## GaTe, sheet
GGA-PBEsol results
calculated band gap: 1.52 eV